DFT results

beta-Ga2O3 (C2/m), Li on Ga's site next to interstitial H, on the Ga site with 4 O neighbours at a mean 1.84 Å, net spin 1 μB at charge +2 and 2 μB at charge +1 / HSE06 (remark: the same atoms are lower as another defect; the carrier changes its orbital on the way; from an extrapolated curve; such barriers missed their lab check, and real ones can be far lower) / E_b,n (classical, CC diagram, q = +2 before capture): 0.03 eV
diamond cubic elemental silicon, complex of a Zn substitutional and C at an interstitial site, net spin 0 μB at charge 0 and 1 μB at charge -1, in a metastable form at charge -1 / DD-r²SCAN (remark: it has rearranged away from the named sites; the same atoms are lower as another defect; such barriers missed their lab check, and real ones can be far lower) / E_b,n (classical, CC diagram, q = 0 before capture): 0.02 eV / ΔE_b for e⁻ capture (Marcus), initial charge state 0: 0.02 eV